- SiH3CH3* on Co/Si-terminated CoSi(100) precovered with 3.4 CO/nm², 1.17 nm² cell: rev-vdW-DF2 r_max(Si–H), adsorbate-internal bonds 1.81 angstrom